DD-RSH-CAM run on 2H-WS2, Sn_S defect finished: Sn–W nearest-neighbour bond length for charge -2 = 2.78 Å, off-centre displacement of the Sn atom at charge -2 = 0.48 Å